First-principles data

compound; space group; theory; result
Cs₄Na₂Li₂Te₃Se; Fmm2, No. 42; r²SCAN+D3(BJ); electron effective mass m* 0.27 m_0
BaSrFe₄P₄; Cmmm, No. 65; DFT (PBEsol); V/N 16.6 Å3/atom
Ag₂HgGeTe₂Se₂; C2, No. 5; r2SCAN meta-GGA; max. Γ phonon freq. (computed cell) 256.7 1/cm
Si₄Ge₃Sn; R3m, No. 160; r²SCAN+SOC; V/N 22.7 Å3/atom